Formula  Space group  Functional  Result
Sc8NiIn3  No. 186  DFT-r2SCAN  average Sc Bader charge 1.30 e; average Ni Bader charge -3.07 e; average In Bader charge -2.44 e
BiCrSe2  No. 166  r2SCAN+rVV10  Drude plasma frequency 4.47 eV; rms electron group velocity at E_F 11.4 ×10⁵ m/s; ρλ 28.1 ×10⁻¹⁶ Ω m²; lowest free-carrier plasma energy 0.93 eV; maximum Drude plasma frequency 5.44 eV; resistivity scaling figure of merit ρλ for the best axis 19.1 ×10⁻¹⁶ Ω m²
PbGe5Br12  No. 12  r2SCAN+rVV10  energy above the hull (EAH) 25 meV/atom; crystal binding energy relative to isolated atoms 2.91 eV atom⁻¹; ρ 4.69 g/cm3; E_form (SOC) -0.602 eV atom⁻¹
AuSnSb2  No. 65  r2SCAN+rVV10  imaginary part of the interband dielectric function at 0.5 eV 150; imaginary part of the interband dielectric function at 0.75 eV 78; imaginary part of the interband dielectric function at 1 eV 73; imaginary part of the interband dielectric function at 1.25 eV 46; imaginary part of the interband dielectric function at 1.5 eV 30; imaginary part of the interband dielectric function at 2 eV 15
La2IrZn16  R3m  DFT-r2SCAN  Drude plasma frequency 3.00 eV; rms electron group velocity at E_F 3.58 ×10⁵ m/s; ρλ 21.8 ×10⁻¹⁶ Ω m²; lowest free-carrier plasma energy 2.94 eV; maximum Drude plasma frequency 3.11 eV; resistivity scaling figure of merit ρλ for the best axis 20.7 ×10⁻¹⁶ Ω m²
TaHSeS  No. 160  r2SCAN+rVV10  band center ε_3p − E_VBM of occupied S states -2.85 eV
glaserite-type K3TmV2O8  -  r2SCAN shifted to the HSE06 gap  real part of the refractive index at 589 nm with the electric field perpendicular to c 1.84; index of refraction along c at a wavelength of 589 nm 1.92
GdRu2Si2  I4/mmm  DFT-r2SCAN  shortest Ru–Si bond length 2.37 Å; shortest Gd–Ru bond length 3.18 Å
Y4Mg3Pd  P4/mmm  DFT-r2SCAN  Drude plasma frequency 3.01 eV; rms electron group velocity at E_F 3.47 ×10⁵ m/s; ρλ 20.4 ×10⁻¹⁶ Ω m²; lowest free-carrier plasma energy 2.84 eV; maximum Drude plasma frequency 3.09 eV; resistivity scaling figure of merit ρλ for the best axis 19.8 ×10⁻¹⁶ Ω m²
RbTl2PaCl8  P2/m  r2SCAN+rVV10  electron density-of-states effective mass 23 m_e; CB effective density of states at room temperature 2.7e+21 per cm³; energy difference between the first and second conduction bands 0.20 eV; hole effective mass 7.3 m_e; m*_DOS,h 9.8 m_e; effective DOS N_v (T = 300 K) 7.7e+20 per cm³
ScGa2  No. 65  DFT-r2SCAN  unscreened Drude plasma energy 4.87 eV; smallest eigenvalue of the unscreened plasma frequency tensor 4.36 eV; lowest plasmon energy ħω_pl 14.49 eV; plasmonic FOM (−Re ε/Im ε) at 633 nm 0.14; solar absorptance of an opaque sample 37 %; T_vis of a 10 nm film 18 %
C7H7CuNO6  No. 15  r2SCAN+rVV10  second-order elastic constant C44 12.2 GPa; second-order elastic constant C55 6.6 GPa; second-order elastic constant C66 39.2 GPa; second-order elastic constant C15 -0.5 GPa; second-order elastic constant C25 0.8 GPa; second-order elastic constant C35 1.1 GPa